Computed values

r2SCAN+rVV10 predicts that AuSe4S2Cl2 [P-1] has a me* of 3.30 m_0. DFT-r2SCAN predicts that K8Pd3H8 [C2/m] has a K 3p orbital occupancy per atom of 6.0, a band center ε_3p − E_VBM of occupied K states of -14.76 eV, a Pd 4d orbital occupancy per atom of 9.6, a band center ε_4d − E_VBM of occupied Pd states of -1.71 eV, a H 1s orbital occupancy per atom of 1.4 and a band center ε_1s − E_VBM of occupied H states of -3.24 eV. r2SCAN+rVV10 predicts that tetragonal Ba2CuAg3Sb4 [#115] has a Fermi-level DOS projected onto Ba 5d orbitals (per eV per Ba atom) of 0.23, a Fermi-level DOS projected onto Cu 3d orbitals (per eV per Cu atom) of 0.17, a Fermi-level DOS projected onto Ag 4d orbitals (per eV per Ag atom) of 0.089, a Fermi-level DOS projected onto Sb 5s orbitals (per eV per Sb atom) of 0.031 and a Fermi-level DOS projected onto Sb 5p orbitals (per eV per Sb atom) of 0.51. DFT-r2SCAN gives tetragonal BaCa4Mg [#123] a Ba magnetic moment of 0.06 μB and a Mg magnetic moment of -0.05 μB. r2SCAN+rVV10 predicts that rhombohedral K3LiU3S8 [#166] has a Li quadrupolar coupling constant CQ (absolute value) of 0.036 MHz and a Li NQR frequency ν_NQR (highest line) of 0.018 MHz. DFT-r2SCAN gives orthorhombic BaMg2Ir [#63] an interband contribution to ε2 at 0.5 eV of 27, an interband contribution to ε2 at 0.75 eV of 29, an interband contribution to ε2 at 1 eV of 24, an interband contribution to ε2 at 1.25 eV of 19, an interband contribution to ε2 at 1.5 eV of 22 and an interband contribution to ε2 at 2 eV of 14. DFT-r2SCAN gives tetragonal MgCu2Zn4 [#139] an interband contribution to ε2 at 3 eV of 13 and an interband contribution to ε2 at 5 eV of 4.2. r2SCAN+U predicts that triclinic ThU8O18 [#2] has an E_f of -3.75 eV/atom.